We ran r²SCAN+rVV10//rev-vdW-DF2 on MoCl5 adsorbed on Mo(110) precovered with 10.7 NH per nm² (1.12 nm² cell) (remark: the same calculation in rev-vdW-DF2 missed its lab check on clean surfaces; the layer rearranges into a higher form than its reference, and a lower one may exist; an adsorbed state may be short-lived; it may split as it lands) and found that its change in E_ads with respect to the pristine surface (positive = less strongly bound) is 3.36 eV.
When adsorbed TiBr4 on the silicon-terminated (111) surface of C54-phase TiSi2 already bearing 10.3 chlorine adatoms per square nanometer (simulation cell of 1.36 nm² in the surface plane) is calculated with optB88-vdW//rev-vdW-DF2 (remark: the same calculation in rev-vdW-DF2 missed its lab check on clean surfaces; the surface itself rearranges; the layer rearranges into a lower form than its reference; it may split as it lands; an adsorbed state may be short-lived; the layer has a lower arrangement that the search missed; may include a further rebuilding of the surface; it binds differently on the clean surface), the change in E_ads with respect to the pristine surface (positive = less strongly bound) is 0.42 eV.
We ran RPBE//rev-vdW-DF2 on SiH3N(CH3)2 adsorbed on Co/Si-terminated CoSi(100) precovered with 1.3 iPr-amd per nm² (1.56 nm² cell, iPr-amd: N,N'-diisopropylacetamidinate) (remark: the same calculation in rev-vdW-DF2 missed its lab check on clean surfaces; it may split as it lands; an adsorbed state may be short-lived; the clean surface's cell may differ in width) and found that its change in E_ads with respect to the pristine surface (positive = less strongly bound) is 1.48 eV.
We ran RPBE//rev-vdW-DF2 on adsorbed RuF3 on Al-terminated RuAl(100) carrying 11.2 pre-adsorbed F per nm² (simulation cell of 1.07 nm² in the surface plane) (remark: the same calculation in rev-vdW-DF2 missed its lab check on clean surfaces; the surface itself rearranges; the layer rearranges into a higher form than its reference, and a lower one may exist; an adsorbed state may be short-lived) and found that its change in E_ads with respect to the pristine surface (positive = less strongly bound) is 3.64 eV.
When atomic H adsorbed on Ru(0001) precovered with 1.9 acac per nm² (1.59 nm² cell, acac: acetylacetonate) is calculated with rev-vdW-DF2 (remark: this method missed its lab check on clean surfaces; the clean surface's cell may differ in width), the change in E_ads with respect to the pristine surface (positive = less strongly bound) is 0.04 eV.
We ran r²SCAN+rVV10//rev-vdW-DF2 on Cu(hfac)2 adsorbed on Al-terminated θ-CuAl2(001) precovered with 3.8 C2H5 per nm² (1.83 nm² cell, hfac: hexafluoroacetylacetonate) (remark: the same calculation in rev-vdW-DF2 missed its lab check on clean surfaces; the surface itself rearranges; it may split as it lands) and found that its change in E_ads with respect to the pristine surface (positive = less strongly bound) is 1.49 eV.
When C2_ad on the Al3Sc(111) facet terminated by both Al and Sc in the presence of 13.8 preadsorbed aluminum atoms per nm² (simulation cell of 1.16 nm² in the surface plane) is calculated with optB88-vdW//rev-vdW-DF2 (remark: the same calculation in rev-vdW-DF2 missed its lab check on clean surfaces; the surface itself rearranges), the change in E_ads with respect to the pristine surface (positive = less strongly bound) is 0.42 eV.
When NH3 adsorbed on the Rh(111) surface precovered with 7.9 × 10^14 NH/cm² (simulation cell of 1.01 nm² in the surface plane) is calculated with RPBE//rev-vdW-DF2 (remark: the same calculation in rev-vdW-DF2 missed its lab check on clean surfaces; it binds differently on the clean surface), the change in E_ads with respect to the pristine surface (positive = less strongly bound) is 0.56 eV.
When atomic H adsorbed on Al/Ni-terminated NiAl(110) precovered with 1.8 Ni(Cp) per nm² (simulation cell of 1.64 nm² in the surface plane) is calculated with optB88-vdW//rev-vdW-DF2 (remark: the same calculation in rev-vdW-DF2 missed its lab check on clean surfaces; the clean surface's cell may differ in width), the change in E_ads with respect to the pristine surface (positive = less strongly bound) is -0.10 eV.
We ran rev-vdW-DF2 on Co(CO)3(NO)* on Si-terminated CoSi2(111) precovered with 16.1 Si*/nm² (simulation cell of 1.12 nm² in the surface plane) (remark: this method missed its lab check on clean surfaces; it binds differently on the clean surface) and found that its change in E_ads with respect to the pristine surface (positive = less strongly bound) is -0.38 eV.
When N(CH3)2(ads) on Si-terminated t-MoSi2(112) with preadsorbed Si (15.7 nm⁻²) (simulation cell of 1.65 nm² in the surface plane) is calculated with optB88-vdW//rev-vdW-DF2 (remark: the same calculation in rev-vdW-DF2 missed its lab check on clean surfaces; the surface itself rearranges; the layer rearranges into a lower form than its reference; the search may have missed a lower arrangement of the layer; the layer is metastable; the clean surface's cell may differ in width), the change in E_ads with respect to the pristine surface (positive = less strongly bound) is -0.82 eV.
We ran RPBE//rev-vdW-DF2 on adsorbed TaBr5 on Al-terminated Al3Ta(110) carrying 7.2 pre-adsorbed Br per nm² (simulation cell of 1.4 nm² in the surface plane) (remark: the same calculation in rev-vdW-DF2 missed its lab check on clean surfaces; the surface itself rearranges; may include a further rebuilding of the surface; it binds differently on the clean surface) and found that its change in E_ads with respect to the pristine surface (positive = less strongly bound) is 1.25 eV.